First-principles data

formula  system  functional  remark  result
cleavage of the NbO–F bond in gas-phase NbOF  -  PBE0-D3(BJ)//ωB97X-D3(BJ)  not checked against measurements  bond dissociation energy (BDE) at 0 K 5.63 eV
gaseous 2,2,6,6-tetramethyl-3,5-heptanedione (enol) (Hthd)  O atom (bonded to C; accepting an H bond from O), isolated molecule  PBEsol ΔSCF on r²SCAN+rVV10 geometries  -  binding energy Eb of the oxygen 1s level with respect to the vacuum level on a scale anchored to one measured peak 537.08 eV; ΔEB(O 1s) relative to O bound to 2 H in H2O(g) -2.82 eV
single Ru atom on free-standing monolayer 1H-TaS2 with one S of the top layer substituted by O  adatom arriving from the upper side, at its relaxed position, 48-atom periodic layer  rev-vdW-DF2  -  φ on the metal-atom side 5.80 eV
hexagonal ZrP  relaxed using the r2SCAN functional  PBEsol  -  resistivity–mean free path product for transport along a, constant-λ approximation 22.8 ×10⁻¹⁶ Ω m²; ρ₀λ product along c (constant mean free path approximation) 37.3 ×10⁻¹⁶ Ω m²; ratio λ/⟨σ⟩ of mean free path to direction-averaged conductivity (constant λ) 26.2 ×10⁻¹⁶ Ω m²
Si substituting for Hf in an orthorhombic Hf0.5Zr0.5O2 capacitor with W(001) electrodes  1.0 Å off the electrode's outermost plane at interface 1, site: 6 O, 7.5×10¹³ per cm²  r²SCAN  one site in one model; the defect moves or rebonds away from this site  Bader electrons gained by the electrode from the defect -2.00; d(Si–W), shortest bond of the Si atom 2.48 Å; Bader charge of the Si atom -0.73 e
Cl2 adsorbate on Si(110) with a complete Si–H termination layer  coverage 0.80 per nm², reacted: split into 2 × Cl (on Si), 1 Cl-Cl bond opened  r²SCAN+rVV10  not checked against measurements; other products may be lower  reactive adsorption energy from the gas (negative if exothermic) -3.23 eV
amorphous In-Ga-Zn-O (In:Ga:Zn = 3:2:1)  In atom (bonded to 6 O at 2.05 to 2.27 Å), pristine structure from quench run 1  r²SCAN  such values missed their lab check, which had only other elements; a learned potential made the glass  ¹¹⁵In C_Q 205 MHz; EFG asymmetry parameter η 0.47
amorphous Si3N4 with 4.3 NH2 and 4.3 NH per nm²  reaction tBuCOOH → O2CtBu* + H* (by O-H scission, opening one of the surface's Si-N bonds; tBuCOOH = pivalic acid), 1.16 nm² cell  r²SCAN+rVV10  its edge-sharing tetrahedra may be unusually reactive; one patch of a glass that a learned potential made; the slab has a lower form  length of the H-N bond created by the reaction, measured in the product 1.01 Å; length of the O-Si bond created by the reaction, measured in the product 1.72 Å